Computed values

Formula  Space group  System  Theory  WF [eV]
Ti2HfN2 (100) surface  Immm, orthorhombic  film thickness 9.3 Å  SOGGA  3.25